First-principles data

[hybrid DFT (HSE06)] WV2Si6 [C222], (001) facet, t_film = 6.4 Å: calculated electronic band gap = 0.0 eV
[DFT (PBEsol)] Pb3Pd2NiLu3 [P-6]: calculated electronic band gap = 0.0 eV
[DFT (LDA)] BiHfMg [P4/nmm], (100) facet, t_film = 6.5 Å: calculated electronic band gap = 0.0 eV
[hybrid DFT (HSE06)] Al4Ni2IrRu [R-3m], (11-20) facet, t_film = 10.4 Å: calculated electronic band gap = 0.0 eV
[hybrid DFT (HSE06)] Al6Ag5 [C2/m]: calculated electronic band gap = 0.0 eV
[HISS+SOC] Au2RhNb2 [Immm]: calculated electronic band gap = 0.0 eV
[DFT (PBEsol)] Fr3As [P6_3/mmc], (0001) facet, t_film = 5.7 Å: calculated electronic band gap = 0.0 eV
[HSE12s] WNb [Amm2]: calculated electronic band gap = 0.0 eV
[DFT (PBEsol)] Al4Ga2La [Cmmm], (100) facet, t_film = 10.6 Å: calculated electronic band gap = 0.0 eV
[r2SCAN+rVV10] CaMnReO8 [Cm]: calculated electronic band gap = 2.4 eV
[DFT (PBEsol)] ZnRhMg [I4/mmm], (001) facet, t_film = 6.8 Å: calculated electronic band gap = 0.0 eV
[WC] CdZn4O5 [I-4], (100) surface, 7.3 Å film: calculated electronic band gap = 1.0 eV